First-principles data

Crystal	System	Method	Remark	Energy change on moving the solute from a substitutional site in bulk Rh to its most stable site on either fracture surface [eV]
Ru at the Σ3 (111)[1-10] symmetric tilt grain boundary in fcc Rh	one solute atom per 0.75 nm²	r²SCAN	not checked against measurements; the host has moments that may be an artifact	-0.09